CaPbTe2 (R-3m)
functional: DFT (r2SCAN)
crystal density: 6.145 g/cm^3
average nearest-neighbor distance: 3.221 Å
lattice parameter along the a axis: 4.568 Å
cell parameter along the c axis: 22.54 Å
⟨d⟩ from the Ca site to its 6 NNs: 3.203 Å

Ge2BiGaTe5 (No. 8)
functional: DFT (r2SCAN)
lowest zone-center optical phonon frequency (negative if imaginary): -115.6 cm^-1